| Crystal | Symmetry | Method | Energy above the mixture of competing phases (RPA) [meV atom⁻¹] |
|---|---|---|---|
| trigonal ordered Ge0.5Si0.5O2 | P3_121 | the RPA on the rivals' mixture (on r²SCAN's orbitals) | 37 |
| YCCl | C2/m | the RPA on the rivals' mixture (on r²SCAN's orbitals) | 55 |
| orthorhombic CsLaTe3Zn | Cmcm | the RPA on the rivals' mixture (on r²SCAN's orbitals) | 7 |
| HfTe3 | P21/m | the RPA on the rivals' mixture (on r²SCAN's orbitals) | 19 |
| orthorhombic CdMg2Se2Te | Cmc2_1 | the RPA on the rivals' mixture (on r²SCAN's orbitals) | 51 |
| trigonal BiGeTe3 | P-31m | the RPA on the rivals' mixture (on r²SCAN's orbitals) | -40 |
| triclinic Hf3O8Sn | P1 | the RPA on the rivals' mixture (on r²SCAN's orbitals) | 34 |
| tetragonal GeIn2Te | I-42d | the RPA on the rivals' mixture (on r²SCAN's orbitals) | 26 |
| orthorhombic BaO3Zn2 | Immm | the RPA on the rivals' mixture (on r²SCAN's orbitals) | 16 |
| AlNZr2 MAX phase | - | the RPA on the rivals' mixture (on r²SCAN's orbitals) | 34 |